Computed values

r2SCAN+rVV10 run on TlSc3N2 (#194) finished: formation energy = -1.65 eV per atom
r2SCANh run on ordered Ga0.5Al0.5N (#156) finished: formation energy = -1.16 eV per atom
r2SCAN meta-GGA run on AcPt3 (#194) finished: formation energy = -0.97 eV per atom
r2SCAN meta-GGA run on rock-salt KCl (#225) finished: formation energy = -2.24 eV per atom [measured: formation enthalpy = -436.7 kJ/mol (cubic)]
r2SCAN meta-GGA run on Hf3Al3N (#227) finished: formation energy = -0.87 eV per atom
r2SCAN meta-GGA run on Cu5Ga9Se16 (P-4m2) finished: formation energy = -0.61 eV per atom
r2SCAN meta-GGA run on Ti2VO5 (#15) finished: formation energy = -3.11 eV per atom
r2SCAN meta-GGA run on BiGa7(BF4)8 (I-42m) finished: formation energy = -2.57 eV per atom
r2SCAN meta-GGA run on Ca3PbN (#221) finished: formation energy = -0.93 eV per atom
r2SCAN meta-GGA run on Sr2La8ZrSi5O26 (P1) finished: formation energy = -3.54 eV per atom
r2SCAN+rVV10 run on Sc4SeS2 (#63) finished: formation energy = -1.72 eV per atom
r2SCAN meta-GGA run on CaHoCd4 (Immm) finished: formation energy = -0.36 eV per atom
r2SCAN meta-GGA run on ScCoC2 (#129) finished: formation energy = -0.34 eV per atom
r2SCAN meta-GGA run on Cu2SnSe2S (#9), NSP calculation finished: formation energy = -0.37 eV per atom
r2SCAN meta-GGA run on NiGeSb (P21/c) finished: formation energy = -0.14 eV per atom
r2SCAN meta-GGA run on LuWN3 (#161) finished: formation energy = -1.14 eV per atom